Compound; Symmetry; System; Method; Remark; Result
alpha-SnWO4; -; -; r2SCAN meta-GGA; -; largest eigenvalue of κ_lat (r2SCAN, phonon BTE, T = 300 K) 1.80 W/(m K)
Al1 Na1 P2 S6; Fdd2; -; r²SCAN+rVV10; -; "shear modulus μ 14 GPa; Young's modulus E 36 GPa"
calcium indium nitride Ca2InN; Cmcm; -; Meep, on r²SCAN+rVV10; -; "WGP ER (λ = 365 nm) 20.4 dB; WGP transmittance at 365 nm 64 %"
ordered Sr0.5Ca0.5O; P4/mmm; -; r²SCAN0; -; static dielectric constant ε0 20.0
Cu4FeGe2S7; C2; -; HSE06 hybrid DFT; -; "calculated minimum direct band gap 1.85 eV; calculated band gap including spin-orbit coupling 1.84 eV"
InGeTe; R-3m; -; HSE06 hybrid DFT; -; calculated electronic band gap 0.19 eV
yttrium scandium sulfide Y3ScS6; Pnnm; -; r2SCAN meta-GGA; -; heat of formation -2.35 eV/atom
scandium hafnium nitride Sc3HfN4; Cmmm; -; r2SCAN meta-GGA; -; bulk modulus K 230 GPa
radium germanide Ra2Ge; Pnma; (001) facet; r2SCAN meta-GGA; -; work function φ 2.19 eV
InSb3Se6; R3m; -; r²SCAN+rVV10; -; "shear modulus μ 17 GPa; Young's modulus E 45 GPa"
ordered ZnSe0.5S0.5; P-4m2; -; a thermal average over PBEsol's bands (fitted to HSE06's); -; m*_cond (electrons, HSE06 bands) 0.178 m_e
lead dysprosium sulfide PbDy2S4; Pnma; -; HSE06 hybrid DFT; 4f moments left out; net magnetic moment μ 0.00 μB/atom